- Ti3MoRh2(110) surface (P4/mmm), thickness t = 8.8 Å: vdW-DF3-opt1 workfunction 4.5 eV
- Pd3AuSn6(11-20) surface (R-3m), thickness t = 4.4 Å: hybrid DFT (HSE06) workfunction 4.4 eV
- CeNi2Si2(100) surface (I4/mmm), thickness t = 4.0 Å: DFT (r2SCAN) workfunction 4.0 eV
- TaW2Mo4(110) surface (I4mm), thickness t = 11.1 Å: DFT (r2SCAN) workfunction 4.6 eV
- SrPdSb(100) surface (I4_1md), thickness t = 11.2 Å: DFT-LDA workfunction 3.7 eV
- Ca2Ni3CuSi2 (P3m1), (11-20) surface, 9.9 Å film: hybrid DFT (HSE06) workfunction 3.8 eV
- Ir2Si(010) surface (Pnma), thickness t = 6.0 Å: DFT (r2SCAN) workfunction 5.1 eV
- LaCo2AsN(100) surface (Cmcm), thickness t = 3.7 Å: DFT (r2SCAN) workfunction 3.2 eV
- ZrSnS2Te2 (Pm), sheet, 2 layers: DFT (r2SCAN) (remark: doubtful) workfunction 5.6 eV
- ordered Mg0.2Zn0.8Zr(101) surface (P4/mmm), thickness t = 6.5 Å: DFT (PBEsol) workfunction 4.0 eV
- Y5HfN6(010) surface (C2/m), thickness t = 15.2 Å: DFT (PBEsol) workfunction 2.3 eV
- Ti2TaMn3 (P4/mmm), (110) surface, 6.3 Å film: DFT (r2SCAN) (remark: doubtful) workfunction 4.6 eV
- TiNi2Al5, (100)-oriented slab, about 8 Å thick, orientation given in the ordered crystal's axes, with ruthenium in place of the outermost aluminum: DFT (PBEsol) workfunction 4.8 eV
- Mo2CoNiSi2(11-20) surface (R3m), thickness t = 3.9 Å: hybrid DFT (HSE06) workfunction 4.7 eV
- NiPtO3(11-20) surface (R-3), thickness t = 5.1 Å: DFT (PBEsol) (remark: not the ground state; doubtful) workfunction 6.6 eV
- TaPd3, (10-10)-oriented slab, ~14 Å slab cut parallel to {10-10} of the hexagonal parent structure, with Pt occupying the outermost Pd sites: HSEsol workfunction 5.2 eV
- W2SnTe4Se2, two-dimensional structure: DFT (r2SCAN) (remark: doubtful) workfunction 5.0 eV
- Rh7Al3 (C2/m), (100) surface, 12.8 Å film: DFT (PBEsol) workfunction 4.7 eV
- Hf2TaSe6 (C2/m), two-dimensional structure, 1L: r2SCAN-L (remark: doubtful) workfunction 4.9 eV
- TiV2C2 (Immm), (010) surface, 8.0 Å film: hybrid DFT (HSE06) workfunction 4.0 eV
- La2YNi(001) surface (Pnma), thickness t = 9.4 Å: DFT (PBEsol) workfunction 3.0 eV
- La2Ni2Zn(100) surface (Immm), thickness t = 4.3 Å: HSE12s+SOC workfunction 2.8 eV
- AuCu4(110) surface (I4/m), thickness t = 16.5 Å: DFT-LDA workfunction 4.5 eV
- Pd7In3(010) surface (C2/m), thickness t = 8.2 Å: hybrid DFT (HSE06) workfunction 4.4 eV
- hexagonal tantalum disilicide(11-20) surface, thickness t = 3.2 Å: DFT (r2SCAN) workfunction 4.5 eV [experimental value: TaSi2 (P6222): work function 4.71 eV (298 K)]
- CaMgNi2In4(010) surface (Amm2), thickness t = 10.5 Å: r2SCAN+rVV10 workfunction 4.0 eV
- BaPt2Al2 (P4/nmm), (100) surface, 11.1 Å film: rev-vdW-DF2 workfunction 3.5 eV
- LaPdZnGe2 (I-4m2), (100) surface, 6.3 Å film: DFT (PBEsol) (remark: doubtful: the cell's symmetry or starting geometry may have kept it from a lower structure) workfunction 4.0 eV
- MgScIr2Ga2 (P-3m1), (11-20) surface, 6.5 Å film: DFT (r2SCAN) workfunction 4.5 eV
- V2Mo5(001) surface (C2/m), thickness t = 20.4 Å: DFT (PBEsol) workfunction 3.8 eV
- MgVGe (P4/nmm), (100) surface, 5.7 Å film: AM05 workfunction 3.8 eV
- MgZrZn2, (110)-oriented slab, ca. 12 Å thick, outermost magnesium exchanged for lithium: hybrid DFT (HSE06) workfunction 4.2 eV